Calculated properties

CrGeTe3 (#36) | r²SCAN+rVV10 | ΔH_f -0.21 eV per atom